With r2SCAN, we obtain for Pr₇Pt₃ (P6₃mc) a Pt d-orbital contribution to N(E_F) of 0.15 per eV per Pt atom.